Computed values

Within PBE, Ti3CN2 (P-3m1) (+1.5% biaxial strain in the (11-20) plane) is found to have an a-axis lattice constant of 3.052 Å, a unit cell dimension c of 7.516 Å, a crystallographic density D_x of 5.088 g/cc, a ⟨d_NN⟩ of 2.134 Å, a smallest first-neighbour distance of nitrogen of 2.129 Å and a maximum first-shell bond length around nitrogen of 2.200 Å. Within PBEsol, Ti2CN (Pmmm) (Pmmm order) is found to have an a-axis lattice constant of 3.008 Å, a b-axis lattice constant of 4.256 Å, a unit cell dimension c of 9.029 Å, a crystallographic density D_x of 5.247 g/cc and a ⟨d_NN⟩ of 2.113 Å.